Calculated properties

With LAK, we obtain for the (010) facet of Ag2PdO2 in Immm (film thickness 4.5 Å) (remark: doubtful: it includes the strain energy of another functional's geometry) a γ_surf of 0.8 J m-2. Calculations on the (11-20) facet of SrLa2P in R3m (film thickness 6.1 Å) with r²SCAN+rVV10+SOC (remark: doubtful: it includes the strain energy of another functional's geometry) yield a γ_surf of 0.8 J m-2.